Calculated properties

BaSrNiPtPb6 (space group Amm2, No. 38) by DFT (LDA) (remark: doubtful: it includes the strain energy of another functional's geometry) → energy relative to the composition-weighted average of BaSrPt2Pb6 and BaSrNi2Pb6 in their Amm2 forms -0.048 meV/atom